Fe$_2$Ca$_3$Te$_2$O$_{12}$ (space group No. 142); r²SCAN; magnetic moment 0.00 μ_B/atom
AlPt$_2$Sr$_2$ (space group No. 152); r²SCAN; magnetic moment 0.00 μ_B/atom
SnInAu$_3$ (space group No. 59); r²SCAN; magnetic moment 0.00 μ_B/atom
SnCa$_4$Se$_2$S$_3$ (space group No. 166); r²SCAN; magnetic moment 0.00 μ_B/atom
MgBa$_{35}$O$_{36}$ (space group No. 156); r2SCAN0; magnetic moment 0.00 μ_B/atom
MgNa$_2$SbBr (space group No. 129); optB86b-vdW; magnetic moment 0.00 μ_B/atom
barium hexafluoronickelate(IV) (space group No. 166); r2SCAN+U; magnetic moment 0.00 μ_B/atom
Ni$_{16}$EuBa$_{15}$O$_{32}$ (space group No. 6); HSEsol (remark: the magnetic order is undecided); magnetic moment 0.11 μ_B/atom
wurtzite AlP (space group P63mc); r²SCAN; magnetic moment 0.00 μ_B/atom
AlCu$_2$Te$_3$ (space group No. 44); r²SCAN; magnetic moment 0.00 μ_B/atom
Mo$_4$Ag$_{12}$O$_{17}$ (space group No. 10); r2SCAN+U; magnetic moment 0.00 μ_B/atom
BiK$_3$O$_3$ (space group No. 217); HSE06; magnetic moment 0.00 μ_B/atom
WTi$_4$N$_5$ (space group No. 87); r²SCAN; magnetic moment 0.00 μ_B/atom
Ga$_3$Pt$_5$ (space group No. 55); r²SCAN; magnetic moment 0.00 μ_B/atom
Co$_3$Fe$_{13}$ (space group No. 123); r²SCAN; magnetic moment 2.48 μ_B/atom
SrSc3S4 (space group R-3m); r²SCAN; magnetic moment 0.00 μ_B/atom